Calculated properties

CaSiZn (I41md) / DFT-HSE06 / calculated energy band gap 0.00 eV
sphalerite-type cadmium telluride, strained +3% in shear between [001] and [110] / optB88-vdW / calculated energy band gap 0.41 eV [experiment: unstrained CdTe (F-43m): band gap = 1.49 eV (300 K)]
Cd8Ni3Pd (Pm-3m), lattice fixed to that of Ni3PdIn8 / DFT-PBEsol / calculated energy band gap 0.00 eV
InGaTe (P3m1), +1% uniaxial strain along [0001] / vdW-DF3-opt2 / calculated energy band gap 0.00 eV